{"formula": "Cd2Zn3S3Se2", "sg": "Imm2", "xc": "MACE-MPA-0+D3(BJ) (machine-learned potential)", "remark": "without LO-TO splitting", "highest zone-center phonon [cm-1]": 309}
{"formula": "Hf3 Ir6 Mg2 Mn1", "sg": "Immm", "xc": "DFT-r2SCAN", "density of states within about 0.4 eV of the Fermi level [states/eV per atom]": 0.228, "spin polarisation near the Fermi level [%]": 27.81, "largest spin moment on one atom [μB]": 4.185}